rhombohedral Lu2Rh3Ge (20-25) surface [R-3m, no. 166] / r2SCAN meta-GGA / surface energy γ 1.75 J/m^2
hexagonal SrPd2Pt3 (21-30) surface [P6/mmm, no. 191] / r2SCAN meta-GGA / surface energy γ 1.60 J/m^2
YWN2 [P-1], (02-1) surface / r2SCAN meta-GGA / surface energy γ 1.13 J/m^2
monoclinic Hf3C2O (20-3) surface [C2/m, no. 12] / DFT (PBEsol) / surface energy γ 2.05 J/m^2
In3SiCN3 [Pm], (010) surface / r2SCAN meta-GGA / surface energy γ 1.52 J/m^2
monoclinic ferric arsenate (10-2) surface / r2SCAN+U / surface energy γ 0.77 J/m^2
orthorhombic MnPd3Cu4 (001) surface [Immm, no. 71] / r2SCAN meta-GGA / surface energy γ 1.71 J/m^2
cubic YbNiSb (331) surface [F-43m, no. 216] / r2SCAN+rVV10 / surface energy γ 1.44 J/m^2
OsIn3 [P42/mnm], (221) surface / r2SCAN+rVV10 / surface energy γ 1.37 J/m^2
monoclinic ordered In0.75Al0.25N (11-1) surface [Cm, no. 8] / r2SCAN+rVV10 / surface energy γ 1.71 J/m^2
monoclinic SnGe2O6 (11-1) surface [C2/c, no. 15] / r2SCAN meta-GGA / surface energy γ 0.91 J/m^2
monoclinic K3Bi2I6Br3 (010) surface [P2_1/c, no. 14] / r2SCAN+rVV10 / surface energy γ 0.21 J/m^2